HSE06 gives C_O–H_i in m-HfO2 (on the O site with 4 Hf neighbours at a mean 2.20 Å, net spin 1 μB at charge -2 and 0 μB at charge -3) (remark: one charge is never the lowest (negative U); the pair isn't bound at some charges; such values missed their lab check) an emission linewidth at 0 K for electron capture by the -2 charge state of 0.50 eV. DD-r2SCAN gives Hg_Si in 4H-SiC in P6_3mc (on the hexagonal site of Si, net spin 3 μB at charge +1 and 2 μB at charge 0) (remark: such values missed their lab check) an emission linewidth at 0 K for electron capture by the +1 charge state of 0.32 eV and a PL FWHM (0 K, hole capture, initial charge 0) of 0.30 eV. DD-r2SCAN predicts that Rh on Si's site in diamond cubic Si in Fd-3m (net spin 1 μB at charge 0 and 0 μB at charge -1) (remark: such values missed their lab check) has a PL FWHM (0 K, hole capture, initial charge -1) of 0.13 eV. HSE06 gives V_Zn in zincite (ZnO) (net spin 1 μB at charge -1 and 0 μB at charge -2) (remark: such values missed their lab check) an emission linewidth at 0 K for electron capture by the -1 charge state of 0.45 eV. r2SCAN gives As_O in α-quartz SiO2 (net spin 1 μB at charge +2 and 0 μB at charge +1, in a metastable form at charge +1) (remark: it has rearranged away from the named sites; a lower electronic state was found; a lower state was found; such values missed their lab check) an emission linewidth at 0 K for electron capture by the +2 charge state of 0.59 eV and a PL FWHM (0 K, hole capture, initial charge +1) of 0.58 eV. r2SCAN predicts that B_Ga–V_Ga in wurtzite GaN (net spin 2 μB at charge +1 and 3 μB at charge 0) (remark: the same atoms are lower as another defect; may be a broken-symmetry spin state; the spin is unsure; such values missed their lab check) has an emission linewidth at 0 K for electron capture by the +1 charge state of 0.32 eV. HSE06 predicts that V_In in bixbyite In2O3 in Ia-3 (on the In site with 6 O neighbours at a mean 2.19 Å, net spin 2 μB at charge +1 and 1 μB at charge 0) (remark: the same atoms are lower as another defect; such values missed their lab check) has an emission linewidth at 0 K for electron capture by the +1 charge state of 0.48 eV. DD-r2SCAN gives Pd on Si's site in beta-Si3N4 in P63/m (net spin 2 μB at charge -2 and 1 μB at charge -3) (remark: such values missed their lab check) an emission linewidth at 0 K for electron capture by the -2 charge state of 0.41 eV and a PL FWHM (0 K, hole capture, initial charge -3) of 0.51 eV. DD-r2SCAN predicts that Ru_i in sapphire (Al2O3) (net spin 2 μB at charge +4 and 1 μB at charge +3) (remark: the same atoms are lower as another defect; it has rearranged away from the named sites; an unsure charge correction; such values missed their lab check) has an emission linewidth at 0 K for electron capture by the +4 charge state of 0.73 eV. HSE06 gives Te_O in beta-Ga2O3 in C2/m (on the O site with 3 Ga neighbours at a mean 1.91 Å, net spin 1 μB at charge +5 and 0 μB at charge +4) (remark: it has rearranged away from the named sites; one charge is never the lowest (negative U); the same atoms are lower as another defect; an unsure charge correction; such values missed their lab check) an emission linewidth at 0 K for electron capture by the +5 charge state of 0.50 eV. r2SCAN gives Zr_La in hexagonal La2O3 in P-3m1 (net spin 0 μB at charge +1 and 1 μB at charge 0, in a metastable form at charge +1) (remark: the host also self-traps holes; such values missed their lab check) a PL FWHM (0 K, hole capture, initial charge 0) of 0.48 eV. DD-r2SCAN predicts that Mn_Hf in ordered Hf0.5Zr0.5O2 in Pc (net spin 4 μB at charge -1 and 5 μB at charge -2) (remark: such values missed their lab check) has an emission linewidth at 0 K for electron capture by the -1 charge state of 0.64 eV. HSE06 predicts that C_i in zinc-blende Si0.5Ge0.5 in F-43m (an ordered alloy, net spin 1 μB at charge +1 and 0 μB at charge 0) (remark: such values missed their lab check) has an emission linewidth at 0 K for electron capture by the +1 charge state of 0.13 eV and a PL FWHM (0 K, hole capture, initial charge 0) of 0.12 eV. r2SCAN gives Pt on Ga's site in InGaZnO4 in P2/m (with its cations ordered, net spin 1 μB at charge 0 and 0 μB at charge -1) (remark: such values missed their lab check) a PL FWHM (0 K, hole capture, initial charge -1) of 0.43 eV. HISS gives Ag_Ti in rutile TiO2 (net spin 1 μB at charge 0 and 0 μB at charge -1, in a metastable form at charge 0) (remark: the spin is unsure; depends on the cell's size; such values missed their lab check) an emission linewidth at 0 K for electron capture by the 0 charge state of 0.63 eV. HSE06 gives Hf_C in C in Fd-3m (net spin 1 μB at charge +1 and 0 μB at charge 0) (remark: such values missed their lab check) an emission linewidth at 0 K for electron capture by the +1 charge state of 0.24 eV.